According to GGA-PBEsol, neutral Mg on the Al site (Mg_Al) in rhombohedral AlInMgO4 (R3m, #160) (28 atoms/cell) has a net μ_spin per cell of 0.999 μ_B and a highest spin magnetic moment among all atomic sites of 0.121 μ_B.